ordered Ge0.5Si0.5O2 (P2_1/c, No. 14), (010) surface, 8.6 Å thick film | HSE06@PBE | electron affinity: 5.00 eV
PtNiZn2 (Pmmm, No. 47) | PET-OMat-S (machine-learned potential) | formation energy: -0.40 eV/atom
YScSi3N4O3 (Cmm2, No. 35) | revPBE | calculated band gap: 2.63 eV
PbSnO2 (P2_1/m, No. 11), atomically thin sheet, 2 monolayers | rev-vdW-DF2 | ionization potential: 4.40 eV
beta-TaNO (P2_1/c, No. 14), (001) surface, 7.7 Å thick film | PBE | electron affinity: 4.92 eV
ordered Hf0.5Zr0.5TaTe4 (P2/m, No. 10) | PBE+D3(BJ) | calculated band gap: 0.00 eV
Sr2LaTaAs4 (C2/m, No. 12), (100) surface, 21.4 Å thick film | r2SCAN | work function: 1.60 eV
α-magnesium dichloride, atomically thin sheet, 2 monolayers | PBE+D3(BJ) | electron affinity: 2.25 eV
Si6Sn5Ge (P31m, No. 157) | PBE (remark: doubtful: it includes the strain energy of another functional's geometry) | formation energy: 0.13 eV/atom
RbKSn2O3 (R-3m, No. 166) | PBEsol | hole mass (harmonic mean over directions): 0.227 m_e
Nb3CN2 (P-6m2, No. 187), neutral nitrogen vacancy, 24-atom cell, chemical potentials of the pure elements | PBE | formation energy: 3.60 eV
TiCo3, (111)-oriented film, ca. 8 Å thick | r2SCAN (remark: doubtful) | work function: 4.98 eV
C16 Zr2Fe, (101) surface, 10.4 Å thick film | r2SCAN | work function: 3.79 eV
ordered GaAs0.5Sb0.5 (P3m1, No. 156) | optB86b-vdW | calculated gap between filled and empty levels: 0.000 eV
ordered Sn0.5Si1.5GeC (P3m1, No. 156), neutral germanium vacancy (3-fold site), 32-atom host supercell | GFN1-xTB (tight binding) | density of states within about 0.4 eV of the Fermi level: 0.189 states/eV per atom
3R-molybdenum disulphide, neutral sulfur vacancy (site 2 of 2), Mo-rich chemical potentials, 36 atoms per supercell, biaxial ε∥ = +1.5% in (0001) | PBE+D3(BJ) | formation energy: 1.82 eV